DFT results

CaIn(OH)S2 in P-3m1 by HSE06+D3 -> calculated VBM–CBM gap 2.92 eV